DFT results

Si(100)-p(2×2) (clean, buckled dimers), surface Si atom (bonded to H and 3 Si; 0.2 Å below the adsorbate-free surface's top heavy atom) beside reacted GeH4 (split into GeH3 (on Si) and H (on Si)), θ = 0.85 nm⁻² | PBEsol ΔSCF on r²SCAN+rVV10 geometries (remark: its lab check passed, but had no case like this; other products may be lower) | Si 2p3/2 core-level binding energy (CLBE, from the surface's pre-adsorption vacuum level, aligned to one measured peak) 104.26 eV | Si 2p3/2 core-level shift with respect to the substrate line -0.08 eV
dried a-SiO2 with strained, exposed Si atoms and 1.4 free OH groups per nm² | HSE06 ΔSCF on r²SCAN+rVV10 geometries (remark: its lab check passed, but had no case like this; one small patch, and a learned potential made the glass; the surface is metastable, as it has a lower form) | Si 2p3/2 core ionization energy at an interior site around 5 Å deep (from the vacuum level, calibrated to one experimental peak) 108.85 eV | O 1s core ionization energy at an interior site around 5 Å deep (from the vacuum level, calibrated to one experimental peak) 538.16 eV